Relaxed structures from a DFT study of B on C's site next to Be on Si's site in SiC (P63mc); 4H polytype, on the hexagonal site of Si and the quasi-cubic site of C

They can include metastable forms, forms that only their symmetry keeps from distorting, and reference structures, such as a clean host or a free molecule. Many lattices were held, and may come from another functional. Learned potentials proposed many of the starting structures, and made any amorphous part.

A supercell with the defect (1 B, 1 Be, 79 C and 79 Si atoms, net moment 1 μB), relaxed in HSE06:
160
Lattice="-6.1558 10.6622 0 7.6948 -2.6655 -10.0772 -12.3116 -5.3311 0" pbc="T T T"
Si -6.149 -5.332 -10.066
Si -3.086 -5.334 -10.059
Si -0.006 -5.333 -10.076
Si 3.084 0.001 -10.076
B -10.773 2.519 -8.274
C -6.158 -5.346 -8.201
C -3.076 -5.345 -8.195
C -7.697 -2.668 -8.191
C -4.615 -2.668 -8.19
C -1.539 -2.667 -8.189
C 1.529 -2.665 -8.19
C 4.585 -2.66 -8.19
C -9.235 -0.001 -8.188
C -6.152 0.001 -8.187
C -3.076 0 -8.188
C 0 0 -8.189
C 3.079 -0.002 -8.186
C -7.66 2.672 -8.185
C -4.606 2.667 -8.189
C -1.536 2.667 -8.191
C 1.54 2.669 -8.186
C -6.156 5.329 -8.185
C -3.08 5.333 -8.189
C -0.002 5.331 -8.19
Si -6.145 -3.577 -7.559
Si -3.082 -3.579 -7.563
Si -0.008 -3.561 -7.558
Si -4.615 -0.897 -7.559
Si -1.541 -0.893 -7.559
Si 1.538 -0.89 -7.56
Si 4.637 -0.887 -7.553
Si -6.135 1.775 -7.552
Si -3.075 1.774 -7.558
Si 0.001 1.775 -7.56
Si 3.078 1.771 -7.558
Si -4.622 4.44 -7.555
Si -1.55 4.436 -7.555
Si -3.098 7.107 -7.556
Si -7.679 -0.897 -7.548
Si -9.143 1.766 -7.485
Si -7.719 4.445 -7.549
Si 1.537 4.444 -7.548
Si -0.089 7.093 -7.491
Be -4.612 -5.864 -7.391
C -7.695 -6.223 -5.66
C -9.235 -3.554 -5.665
C -6.157 -3.561 -5.663
C -3.081 -3.561 -5.665
C -10.774 -0.883 -5.658
C -7.694 -0.893 -5.659
C -4.621 -0.894 -5.666
C -1.542 -0.891 -5.667
C 1.537 -0.889 -5.666
C -6.151 1.775 -5.658
C -3.079 1.776 -5.666
C -0.001 1.779 -5.668
C -10.772 4.442 -5.657
C -7.695 4.439 -5.654
C -4.618 4.442 -5.661
C -1.542 4.444 -5.665
C -6.16 7.107 -5.663
C -3.084 7.108 -5.663
C -12.335 1.769 -5.624
C -9.211 1.767 -5.619
Si -10.772 2.692 -5.053
Si -6.141 -5.346 -5.042
Si -7.692 -2.673 -5.039
Si -4.618 -2.672 -5.042
Si -1.546 -2.669 -5.046
Si -12.315 -0.003 -5.022
Si -9.23 -0.006 -5.02
Si -6.154 -0.002 -5.036
Si -3.083 -0.003 -5.047
Si -0.002 0.001 -5.048
Si 3.082 -0.001 -5.046
Si -13.862 2.673 -5.021
Si -7.681 2.673 -5.017
Si -4.613 2.667 -5.036
Si -1.539 2.668 -5.046
Si 1.539 2.669 -5.045
Si -9.247 5.318 -5.042
Si -6.159 5.332 -5.037
Si -3.08 5.334 -5.037
Si -4.621 7.999 -5.043
C -9.229 -5.332 -3.16
C -10.772 -2.658 -3.162
C -4.618 -2.666 -3.151
C -3.085 -0.001 -3.163
C -0.002 0.005 -3.16
C -10.772 2.663 -3.15
C -1.54 2.674 -3.164
C -7.699 7.996 -3.158
C -4.615 7.998 -3.156
C -7.695 -2.667 -3.15
C -12.313 -0.002 -3.14
C -9.233 -0.004 -3.138
C -6.157 -0.001 -3.148
C -13.855 2.669 -3.137
C -7.688 2.668 -3.135
C -4.616 2.667 -3.148
C -12.314 5.332 -3.144
C -9.229 5.333 -3.144
C -6.154 5.334 -3.147
C -3.078 5.335 -3.149
Si -10.761 -4.431 -2.546
Si -7.692 -4.443 -2.519
Si -12.31 -1.778 -2.518
Si -9.233 -1.779 -2.515
Si -6.156 -1.779 -2.52
Si -3.08 -1.775 -2.526
Si -13.85 0.891 -2.515
Si -10.771 0.892 -2.516
Si -7.693 0.889 -2.514
Si -4.618 0.89 -2.521
Si -1.552 0.9 -2.548
Si -15.391 3.56 -2.518
Si -12.308 3.557 -2.518
Si -9.234 3.557 -2.518
Si -6.151 3.559 -2.512
Si -3.076 3.558 -2.52
Si -10.772 6.218 -2.521
Si -7.694 6.222 -2.52
Si -4.616 6.224 -2.52
Si -6.158 8.884 -2.543
C -10.751 -4.424 -0.668
C -1.563 0.909 -0.671
C -6.157 8.879 -0.652
C -12.31 -1.777 -0.627
C -9.234 -1.778 -0.625
C -6.157 -1.778 -0.623
C -13.849 0.89 -0.62
C -10.772 0.889 -0.621
C -7.694 0.889 -0.621
C -4.618 0.889 -0.624
C -15.39 3.559 -0.621
C -12.31 3.555 -0.621
C -9.232 3.556 -0.621
C -6.151 3.558 -0.618
C -3.076 3.558 -0.628
C -13.85 6.219 -0.622
C -10.771 6.222 -0.623
C -7.692 6.226 -0.621
C -4.615 6.227 -0.622
C -9.234 8.889 -0.627
Si -0.002 0.037 -0.117
Si -12.311 -0.005 -0.002
Si -9.236 -0.005 -0.002
Si -6.158 -0.002 -0.003
Si -3.076 0.003 -0.007
Si -13.85 2.666 -0.002
Si -10.772 2.664 -0.002
Si -7.694 2.666 -0.001
Si -15.394 5.335 -0.003
Si -12.311 5.331 -0.003
Si -9.233 5.333 -0.005
Si -6.154 5.336 0
Si -3.077 5.33 -0.005
Si -10.775 7.997 -0.004
Si -7.695 8.006 -0.007
Si -4.619 8.006 -0.007
